* gaseous SnBr4⁻, doublet, anion of: tin tetrabromide: ωB97X-D3(BJ) min. Sn-Br distance (centre to ligand) 2.539 angstrom, longest Sn(center)–Br(ligand) distance 2.650 angstrom, smallest Br–Sn–Br bond angle 101 °, maximum Br–Sn–Br valence angle 139 °
* hcp Ru(0001) / 1 atomic plane of hcp Ti(0001) / hcp Ru(0001) junction, bottom layer first, near-coincidence cell with 16, 13 and 16 surface unit cells, strain no more than 1.5%, twist angles between neighbouring crystals' close-packed directions θ1 = 14°, θ2 = 14°: r2SCAN + Landauer transport (remark: this method missed its lab check on sharp joins of pure metals; an idealized interface) resistance-area product 0.872 fΩ m², mean electron reflection probability 59.5 %, ballistic Landauer conductance per unit area 0.6818 ×10¹⁵ S/m²
* adsorbed SiF₄ on Si-terminated C54-TiSi₂(111): r2SCAN+rVV10//rev-vdW-DF2 (remark: the same calculation in rev-vdW-DF2 missed its lab check) adsorption energy ΔE_ads (exothermic negative) -0.23 eV, formation energy w.r.t. HF(g) + SiH₄(g) + H₂(g) -5.77 eV
* the gas-phase ion-pair formation e⁻ + Rh(allyl)(CO)3 → Rh(allyl)(CO)2⁻ + CO⁺ + e⁻: ωB97M-V//ωB97X-D3(BJ) (remark: not checked against measurements) thermodynamic threshold (T = 0 K) 14.24 eV